Computed values

## CoSi2 (C2/m)
DFT-LDA results
remark: doubtful: it includes the strain energy of another functional's geometry
energy relative to the I4/mcm structure: 7.69 meV/atom

## FeGe2 (P42/mnm)
HISS results
remark: doubtful: it includes the strain energy of another functional's geometry
energy relative to the I4/mcm structure: 287.2 meV/atom

## indium aluminum telluride InAlTe<sub>2</sub> (No. 166)
RPA@r2SCAN results
energy relative to the I4/mcm structure: 119.5 meV/atom

## indium aluminum sulfide InAlS<sub>2</sub> (No. 122)
hybrid DFT (HSE06) results
remark: doubtful: it includes the strain energy of another functional's geometry
energy relative to the I4/mcm structure: 120.0 meV/atom